Calculated properties

- orthorhombic SnIn2ZnO6 (space group Ibca), temperature: 300: Boltzmann equation in the hybrid HSE06 HSE06-BTE ⟨κ_l⟩ at room temperature 5.14 W/mK, κ_L along the lowest-κ_L direction (HSE06, 300 K) 5.06 W/mK, lattice thermal conductivity anisotropy ratio κ_max/κ_min at room temperature (BTE, HSE06) 1.04, average fractional linewidth Γ/ω at room temperature from the HSE06 phonon BTE 3.07 %, fractional contribution of the wave-like channel to κ_ph at room temperature (BTE, HSE06 force constants) 16.21 %